r²SCAN gives triclinic I4O12Ti (space group P-1) an electronic dielectric constant of 4.54, an ε_ion of 24.4, a refractive index of 2.13, a n_max − n_min of 0.252, a reflectance R (hν < E_g) of 0.131 and an electronic polarizability α_e of 33.7 Å³ per formula unit. r²SCAN predicts that orthorhombic La2O2S3Sn (space group Pnma) has an electronic dielectric constant of 5.73, an ε_ion of 11.9, a refractive index of 2.39, a n_max − n_min of 0.134, a reflectance R (hν < E_g) of 0.169 and an electronic polarizability α_e of 24.3 Å³ per formula unit. HSE gives tetragonal O5Pr2S2Ti2 (space group I4/mmm) an electronic dielectric constant of 5.65, a refractive index of 2.38, a n_max − n_min of 0.008, a reflectance R (hν < E_g) of 0.166 and an electronic polarizability α_e of 25.4 Å³ per formula unit. r²SCAN gives RbSr2Nb3O10 (space group P4/mmm) (remark: has imaginary modes) an electronic dielectric constant of 4.19, a refractive index of 2.05, a n_max − n_min of 0.167, a reflectance R (hν < E_g) of 0.118, an electronic polarizability α_e of 29.0 Å³ per formula unit and a highest polar LO phonon frequency of 939 cm⁻¹. r²SCAN gives CuAlTeS (space group I212121) an electronic dielectric constant of 7.40, an ε_ion of 2.02, a refractive index of 2.72, a n_max − n_min of 0.025, a reflectance R (hν < E_g) of 0.214 and an electronic polarizability α_e of 14.7 Å³ per formula unit. HSE predicts that orthorhombic AgO13P4Ta (space group P2_12_12_1) has an electronic dielectric constant of 2.85, a refractive index of 1.69, a n_max − n_min of 0.018, a reflectance R (hν < E_g) of 0.065 and an electronic polarizability α_e of 23.4 Å³ per formula unit. HSE gives rhombohedral Mg2O6TeZn (space group R3) an electronic dielectric constant of 3.45, a refractive index of 1.86, a n_max − n_min of 0.006, a reflectance R (hν < E_g) of 0.090 and an electronic polarizability α_e of 11.5 Å³ per formula unit. HSE gives orthorhombic Ag3O7P2 (space group Imma) an electronic dielectric constant of 4.30, a refractive index of 2.07, a n_max − n_min of 0.198, a reflectance R (hν < E_g) of 0.122 and an electronic polarizability α_e of 21.3 Å³ per formula unit. HSE predicts that TiV3O8 (space group Cc) has an electronic dielectric constant of 5.33, a refractive index of 2.31, a n_max − n_min of 0.095, a reflectance R (hν < E_g) of 0.156 and an electronic polarizability α_e of 19.6 Å³ per formula unit. HSE gives trigonal O6RhSrTe (space group P312) an electronic dielectric constant of 4.10, a refractive index of 2.03, a n_max − n_min of 0.414, a reflectance R (hν < E_g) of 0.115 and an electronic polarizability α_e of 15.4 Å³ per formula unit. r2SCAN and r2SCAN+rVV10 gives monoclinic InSTe (space group P2_1/c) (remark: has imaginary modes) an electronic dielectric constant of 11.0, a refractive index of 3.32, a n_max − n_min of 0.487, a reflectance R (hν < E_g) of 0.288, an electronic polarizability α_e of 15.2 Å³ per formula unit and a highest polar LO phonon frequency of 304 cm⁻¹. r²SCAN predicts that monoclinic AgS5Sb3 (space group C2/m) (remark: has imaginary modes) has an electronic dielectric constant of 16.1, a refractive index of 4.02, a n_max − n_min of 0.814, a reflectance R (hν < E_g) of 0.362, an electronic polarizability α_e of 42.4 Å³ per formula unit and a highest polar LO phonon frequency of 330 cm⁻¹. r²SCAN predicts that orthorhombic Ba2O3Sr (space group Immm) has an electronic dielectric constant of 3.79, an ε_ion of 36.1, a refractive index of 1.95, a n_max − n_min of 0.012, a reflectance R (hν < E_g) of 0.103 and an electronic polarizability α_e of 13.7 Å³ per formula unit. r2SCAN and r2SCAN+rVV10 predicts that orthorhombic CsP7 (space group Pbcm) has an electronic dielectric constant of 5.73, an ε_ion of 1.90, a refractive index of 2.39, a n_max − n_min of 0.474, a reflectance R (hν < E_g) of 0.169 and an electronic polarizability α_e of 30.5 Å³ per formula unit. HSE gives rhombohedral BiCaO3 (space group R3) an electronic dielectric constant of 4.38, a refractive index of 2.09, a n_max − n_min of 0.215, a reflectance R (hν < E_g) of 0.125 and an electronic polarizability α_e of 9.41 Å³ per formula unit. r2SCAN and HSE06 gives Na2CuV2O4F6·2H2O (space group P21/c) an electronic dielectric constant of 2.70, an ε_ion of 4.91, a refractive index of 1.64, a n_max − n_min of 0.178, a reflectance R (hν < E_g) of 0.059 and an electronic polarizability α_e of 18.8 Å³ per formula unit.